Calculated properties

| compound | space group | case | theory | remark | magnetization M [μB per atom] | measured |
|---|---|---|---|---|---|---|
| Eu2O2Se | P-3m1 | - | PBEsol+U | - | 2.40 | - |
| monoclinic Li₃CrMo₂O₆ | C2/m | - | HSE06 | not the ground state; doubtful | 0.08 | - |
| orthorhombic Sc₄LiCu | Cmmm | - | LDA | doubtful: a missing or small moment may come from starting with too little spin, or none | 0.00 | - |
| trigonal CrTiSiC₃ | P3m1 | keeping the WTiSiC₃ lattice | r2SCAN | - | 0.33 | - |
| rutile molybdenum(IV) oxide | P4₂/mnm | shear strain of +1.2% between the [110] and [001] directions | optB88-vdW | - | 0.65 | - |
| cubic CrPdNi₄ | F4̄3m | - | PBEsol | not the ground state | 0.26 | - |
| cubic ScFe | Pm3̄m | - | r2SCAN+rVV10 | - | 0.76 | - |
| trigonal LaMnSbO₆ | P312 | - | MS0 | - | 0.33 | - |
| rhombohedral La₂InFeO₆ | R3̄ | keeping the La₂GaFeO₆ lattice | PBEsol | - | 0.10 | - |
| orthorhombic CoCu₅ | Cmmm | - | vdW-DF-cx | - | 0.21 | - |
| orthorhombic iron monoaluminide | Imma | under an applied pressure of 4 GPa | HSE06 | doubtful: the cells may differ in a second way, such as a distortion that only some of them made, so their differences needn't come from the stated change | 1.15 | - |
| cubic vanadium trifluoride | Pm3̄m | - | r2SCAN+rVV10 | - | 0.50 | - |
| orthorhombic MnInSn | Pmmm | - | PBEsol | - | 0.00 | - |
| tetragonal Zr₂VC₂N | I4/mmm | - | HSE06 | - | 0.20 | - |
| tetragonal VRuTaO₆ | P4₂nm | - | PBEsol | - | 0.01 | - |
| MgFe2O3 | Immm | - | LDA | - | 1.33 | - |
| tetragonal Sm₂ZnAl | P4/mmm | keeping the Sm₂ZnIn lattice | PBEsol | - | 3.01 | - |
| orthorhombic Fe₂Pd₄CuPt | Cmmm | under an applied pressure of 4 GPa | v2-sregTM | - | 0.97 | - |
| tetragonal Ba₂FeAuN | P4/mmm | - | r2SCAN | - | 0.51 | - |
| rhombohedral AgErS₂ | R3̄m | - | PBEsol+SOC | - | 0.68 | - |
| 1T-vanadium(IV) selenide | P3̄m1 | shear strain of +4.5% between the [11̄00] and [112̄0] directions | r2SCAN+D3(BJ)+SOC | - | 0.37 | - |
| rhombohedral Ni₂Ag₃ | R3̄m | - | r2SCAN+rVV10 | doubtful | 0.20 | - |
| rhombohedral TlFeB₂O₆ | R3̄ | - | mTASK | not the ground state | 0.50 | - |
| tetragonal Fe₅NiGa₂ | I4/mmm | - | PBEsol | - | 1.46 | - |
| L12 MnNi3 | Pm-3m | - | TM | - | 1.29 | saturation moment per atom = 1.02 μB (Cu3Au type (L1_2)) |
| HfCoNiSi2 | I-4m2 | - | HSE06 | - | 0.33 | - |
| CaCrOSe | Pmn21 | on the lattice of CaCrOS | HSE06 | - | 0.00 | - |
| hexagonal Fe₃GaSi₂ | P6/mmm | (0001) in-plane biaxial strain of +0.8% | PBEsol | - | 0.00 | - |
| rhombohedral Ba₂LaRuO₆ | R3̄ | (0001) in-plane biaxial strain of -0.75% | HSE06 | not the ground state | 0.30 | - |
| Cr2Se3 | R-3c | - | HSE06 | - | 1.20 | - |
| tetragonal MnRh₂Al₃ | P4/mmm | biaxially strained by +3% in the (110) plane, cell otherwise fixed | LDA | - | 0.40 | - |
| tetragonal Pd₄NiAu | P4/mmm | - | r2SCAN-L | doubtful | 0.32 | - |